DFT results

Q: What does r2SCAN+U+rVV10 give for CrGe$_{2}$F$_{6}$ [C2/c, monoclinic]?
A: The m$_{h}$* (2° from a) is 30 m_0.

Q: What does r2SCAN meta-GGA give for Yb$_{2}$O$_{2}$(CO$_{3}$) [Cmcm, orthorhombic]?
A: The hole effective mass along the b axis is 6.3 m_0, the a-axis hole mass m$_{h}$,a is 6.5 m_0 and the hole effective mass along the c axis is 32 m_0.

Task: estimate the r2SCAN meta-GGA result for RbK₂OsO₄ [No. 119].
Answer: effective mass of holes in the a–b plane 24 m_0 and hole effective mass along the c axis 16 m_0

Task: estimate the r2SCAN+rVV10 result for Li2BaGeTe4 [I-42m].
Answer: effective mass of holes in the a–b plane 0.46 m_0 and hole effective mass along the c axis 1.0 m_0

Task: estimate the r2SCAN meta-GGA result for 3R-YCuO$_{2}$.
Answer: effective mass of holes in the a–b plane 2.3 m_0 and hole effective mass along the c axis 11 m_0

Q: What does r2SCAN+rVV10 give for Rb$_{6}$MnS$_{4}$ [P6$_{3}$mc, hexagonal]?
A: The effective mass of holes in the a–b plane is 44 m_0 and the hole effective mass along the c axis is 5.0 m_0.

Q: What does r2SCAN meta-GGA give for Ag2CuZnCl6 [P1]?
A: The hole effective mass m$_{h}$* at 11° to the [101] axis is 1.2 m_0, the hole effective mass m$_{h}$* at 16° to the [10$\bar{1}$] axis is 3.0 m_0 and the effective mass of holes at 13° to the ac-plane normal is 9.6 m_0.

Task: estimate the r2SCAN+rVV10 result for SnCO$_{3}$ (stannous carbonate) [Pnma, orthorhombic].
Answer: hole effective mass along the b axis 1.4 m_0, a-axis hole mass m$_{h}$,a 1.8 m_0 and hole effective mass along the c axis 1.9 m_0